Compound, System, Method, Remark, "Magnitude of the cation off-centring relative to the anions, parallel to the surface, at the centre of the film [Å]", Magnitude of the out-of-plane cation off-centering relative to the anions at the slab center [Å]
"freestanding Hf0.5Zr0.5O2 membrane with (110) faces and 6 cation layers, derived from the tetragonal P42/nmc polymorph", "indexed on a 3.6 × 3.6 × 5.2 Å cell, Hf and Zr in alternate planes, with 2 × (O replaced by NH) on each face per 26 Å² cell", r²SCAN+rVV10, not checked against measurements; it may have no barrier to the lower form; only metastable, 0.073, 0.000